Crystal  Symmetry  expt.  Functional  Result
delafossite CuInO2  R-3m  -  r2SCAN+U+rVV10  crystal density 6.44 g/cm³; formation energy ΔE_cp relative to the most competing phases 15 meV per atom
Na6Mg3CrSi2O12  P1  -  r2SCAN+U  crystal density 2.75 g/cm³; formation energy ΔE_cp relative to the most competing phases 34 meV per atom
W3B2C2  P63/mmc  -  r²SCAN  crystal density 14.12 g/cm³; formation energy ΔE_cp relative to the most competing phases 9 meV per atom; cohesion energy 7.62 eV atom⁻¹; DOS at E_F 0.10 per eV per atom
Ge3Te2Se6  Cccm  -  r2SCAN+rVV10  crystal density 4.63 g/cm³; formation energy ΔE_cp relative to the most competing phases 71 meV per atom; cohesion energy 3.21 eV atom⁻¹; DOS at E_F 0.07 per eV per atom
Cs2PtTe4Se12  P-4b2  -  r2SCAN+rVV10  crystal density 5.30 g/cm³; formation energy ΔE_cp relative to the most competing phases 52 meV per atom; cohesion energy 2.96 eV atom⁻¹
Ge2Te3  P-3m1  -  optB86b-vdW  crystal density 6.40 g/cm³; formation energy ΔE_cp relative to the most competing phases 45 meV per atom; DOS at E_F 0.45 per eV per atom
Cu3Co3S8  R-3m  -  r²SCAN  crystal density 4.82 g/cm³; formation energy ΔE_cp relative to the most competing phases 35 meV per atom; cohesion energy 3.95 eV atom⁻¹; DOS at E_F 0.51 per eV per atom
Li4Cu3  P6/mmm  -  r²SCAN  crystal density 3.66 g/cm³; formation energy ΔE_cp relative to the most competing phases 15 meV per atom; cohesion energy 2.58 eV atom⁻¹; DOS at E_F 0.32 per eV per atom
tsumoite (BiTe)  -  density = 8.23 g/cm³ (tsumoite)  r2SCAN+rVV10  crystal density 8.00 g/cm³; formation energy ΔE_cp relative to the most competing phases 4 meV per atom; cohesion energy 2.75 eV atom⁻¹; DOS at E_F 0.02 per eV per atom
ScAsTe3  Pnma  -  r2SCAN+rVV10  crystal density 5.41 g/cm³; formation energy ΔE_cp relative to the most competing phases 48 meV per atom; cohesion energy 3.63 eV atom⁻¹
GaPF6  R-3  -  r²SCAN  crystal density 3.37 g/cm³; formation energy ΔE_cp relative to the most competing phases 151 meV per atom; cohesion energy 3.96 eV atom⁻¹
KNaGa2BiSb7  Pmn21  -  r2SCAN+rVV10  crystal density 5.52 g/cm³; formation energy ΔE_cp relative to the most competing phases 18 meV per atom; cohesion energy 2.76 eV atom⁻¹